Simulation summary

MnMo$_{2}$Al (F-43m) / PET-OMat-S (machine-learned potential) (remark: not the ground state) / formation energy: -0.05 eV per atom
Cd7S6Te (R-3m) / DFT-PBEsol / formation energy: -0.49 eV per atom
TaLaPb$_{2}$O$_{6}$ (R-3) / DFT (LDA) (remark: doubtful: it includes the strain energy of another functional's geometry) / formation energy: -2.58 eV per atom
Sr4Zr4O11 (Amm2) / DFT (LDA) (remark: doubtful: it includes the strain energy of another functional's geometry) / formation energy: -3.49 eV per atom